{"formula": "PbThF8", "sg": "Pc", "xc": "r²SCAN+rVV10", "volume per atom [Å³ per atom]": 14}
{"formula": "InBr", "sg": "Fm-3m", "xc": "r2SCAN meta-GGA", "formation energy [eV/atom]": -0.7, "measured": "InBr (Cmcm): formation enthalpy -41.9 kcal/mol (298 K)"}
{"formula": "GaAs:Ge (N_Ge = 1×10¹⁵ cm⁻³, ε = +0.4%)", "xc": "VASP (r²SCAN)", "impurity ionization energy [meV]": 26.9, "root-mean-square radius [nm]": 3.61, "freeze-out temp. [K]": 58.8}
{"formula": "TlAs2O6", "sg": "P-31m", "case": "interstitial hydrogen atom (H_{i})", "xc": "a hydrogen-like model (on r²SCAN's band mass)", "ionisation energy of the defect's deepest level with respect to the closer band edge [eV]": 0.02, "position of the defect's donor level below E_CBM [eV]": 0.02}
{"formula": "TmZrSb", "sg": "I4/mmm", "case": "(001) surface plane", "xc": "RPBE", "Ead of N using RPBE [eV]": 0.23}
{"formula": "W2MoSe6", "sg": "Cmcm", "xc": "HSE06 hybrid DFT", "calculated energy gap [eV]": 1.5}
{"formula": "Mg2Au", "sg": "Pnma", "case": "(100) surface plane", "xc": "r2SCAN meta-GGA", "surface energy σ [J/m2]": 0.9}
{"formula": "La3Ir2Cu2Zn4", "sg": "Immm", "xc": "r2SCAN meta-GGA", "formation energy [eV/atom]": -0.5}
{"formula": "Ni2Si", "sg": "I4/mmm", "case": "(112) surface, no spin", "xc": "DFT (PBE)", "work function Φ [eV]": 4.5, "measured": "Ni2Si (Pnma): work function 4.79 eV (polycrystal)"}
{"formula": "Ge2ON2", "sg": "Cmc2_1", "case": "(110) surface plane", "xc": "r2SCAN meta-GGA", "EA (slab functional) [eV]": 3.88, "E_vac − E_VBM (slab's XC functional) [eV]": 7.28}
{"formula": "EuF3", "sg": "P63/m", "xc": "r2SCAN meta-GGA", "remark": "the magnetic order is undecided", "magnetic moment per atom [μB/atom]": 1.5}
{"formula": "Lu2Se3", "sg": "Fddd", "xc": "HSE06 hybrid DFT", "calculated energy gap [eV]": 2.0}
{"formula": "CuGa", "sg": "C2/m", "xc": "r2SCAN meta-GGA", "volume per atom [Å³ per atom]": 14}
{"formula": "Ra2PdAg", "sg": "Fm-3m", "xc": "r²SCAN+rVV10", "magnetic moment per atom [μB/atom]": 0.0}
{"formula": "WSe2 grown at 1100 °C (anion share 0.6) with Nb at a doping level of 10^20.54 cm⁻³", "xc": "HSE06 with PBEsol spin-orbit shift", "acceptor energy level [eV]": 0.139}
{"formula": "Na2Pb2S3", "sg": "I213", "xc": "r2SCAN meta-GGA", "magnetic moment per atom [μB/atom]": 0.0}